{"compound": "Pd₂Sr₃", "space_group": "R3̄", "method": "r2SCAN+rVV10, from the Fermi surface", "mean intraband plasma frequency [eV]": 2.22}
{"compound": "Ni₆WV", "space_group": "P4/mmm", "method": "r2SCAN, from the Fermi surface", "mean intraband plasma frequency [eV]": 3.99}
{"compound": "Nb₄BaO₅F", "space_group": "P4/mmm", "method": "r2SCAN, from the Fermi surface", "mean intraband plasma frequency [eV]": 3.02}
{"compound": "NaSn3Se4", "space_group": "Cmmm", "method": "r2SCAN+rVV10, from the Fermi surface", "mean intraband plasma frequency [eV]": 2.85}
{"compound": "Au", "space_group": "Fm3̄m", "method": "r2SCAN, from the Fermi surface", "mean intraband plasma frequency [eV]": 9.15, "measured": "plasma energy 9 eV (Drude, interband term separate)"}
{"compound": "SnRh₂Sb", "space_group": "Pmc2₁", "method": "r2SCAN+rVV10, from the Fermi surface", "mean intraband plasma frequency [eV]": 3.54}
{"compound": "Ti₃Se₂S₄", "space_group": "P3m1", "method": "r2SCAN+rVV10, from the Fermi surface", "mean intraband plasma frequency [eV]": 1.27}
{"compound": "SrCu5P3", "space_group": "Cmcm", "method": "r2SCAN, from the Fermi surface", "mean intraband plasma frequency [eV]": 3.43}
{"compound": "Ca3YTi4O12", "space_group": "Im-3m", "method": "r2SCAN+rVV10, from the Fermi surface", "mean intraband plasma frequency [eV]": 2.59}
{"compound": "Sr3In3Ga2", "space_group": "Cmcm", "method": "r2SCAN, from the Fermi surface", "mean intraband plasma frequency [eV]": 2.62}
{"compound": "TcIr3", "space_group": "P63/mmc", "method": "r2SCAN, from the Fermi surface", "mean intraband plasma frequency [eV]": 6.75}
{"compound": "ZnSrGe", "space_group": "P6̄m2", "method": "r2SCAN, from the Fermi surface", "mean intraband plasma frequency [eV]": 2.71}
{"compound": "D024 Pd₃Ti", "method": "r2SCAN, from the Fermi surface", "mean intraband plasma frequency [eV]": 2.39}
{"compound": "α-Ta₅Si₃", "space_group": "I4/mcm", "method": "r2SCAN, from the Fermi surface", "mean intraband plasma frequency [eV]": 2.50}
{"compound": "InSnBi", "space_group": "Pnma", "method": "r2SCAN+rVV10, from the Fermi surface", "mean intraband plasma frequency [eV]": 6.01}
{"compound": "AuOsSc₂", "space_group": "Fm3̄m", "method": "r2SCAN, from the Fermi surface", "mean intraband plasma frequency [eV]": 5.90}
{"compound": "thiospinel Ir₂CuS₄", "method": "r2SCAN, from the Fermi surface", "mean intraband plasma frequency [eV]": 2.28}
{"compound": "NbHf₃C₄", "space_group": "R3̄m", "method": "r2SCAN, from the Fermi surface", "mean intraband plasma frequency [eV]": 4.24}
{"compound": "In₃Pd₃Mg₂", "space_group": "R3̄m", "method": "r2SCAN, from the Fermi surface", "mean intraband plasma frequency [eV]": 6.23}
{"compound": "HgAgSc₂", "space_group": "Fm3̄m", "method": "r2SCAN, from the Fermi surface", "mean intraband plasma frequency [eV]": 4.57}
{"compound": "NiCo₂Ge₂", "space_group": "Pmma", "method": "r2SCAN, from the Fermi surface", "mean intraband plasma frequency [eV]": 4.12}
{"compound": "AuNiHf", "space_group": "Pnma", "method": "r2SCAN, from the Fermi surface", "mean intraband plasma frequency [eV]": 3.58}
{"compound": "Zr4In2N", "space_group": "I41/amd", "method": "PBEsol, from the Fermi surface", "mean intraband plasma frequency [eV]": 1.63}
{"compound": "Pd₂Mg", "space_group": "Cmcm", "method": "r2SCAN+rVV10, from the Fermi surface", "mean intraband plasma frequency [eV]": 5.05}
{"compound": "Sc2Ni2Sn", "space_group": "P4/mbm", "method": "PBEsol, from the Fermi surface", "mean intraband plasma frequency [eV]": 4.12}
{"compound": "Pt₂Sc₃", "space_group": "P4/mbm", "method": "r2SCAN+rVV10, from the Fermi surface", "mean intraband plasma frequency [eV]": 2.80}
{"compound": "Mg₂SrLi₂", "space_group": "R3̄m", "method": "r2SCAN, from the Fermi surface", "mean intraband plasma frequency [eV]": 4.45}
{"compound": "GaTa₄C₃", "space_group": "P6₃/mmc", "method": "r2SCAN, from the Fermi surface", "mean intraband plasma frequency [eV]": 4.03}
{"compound": "Mg4CuIn", "space_group": "I422", "method": "r2SCAN, from the Fermi surface", "mean intraband plasma frequency [eV]": 6.42}
{"compound": "W₃MgN₄", "space_group": "Pm3̄m", "method": "r2SCAN, from the Fermi surface", "mean intraband plasma frequency [eV]": 6.51}
{"compound": "Be₄Ru", "space_group": "I4/m", "method": "r2SCAN, from the Fermi surface", "mean intraband plasma frequency [eV]": 2.77}
{"compound": "InCa₂N", "space_group": "Cmcm", "method": "r2SCAN, from the Fermi surface", "mean intraband plasma frequency [eV]": 2.77}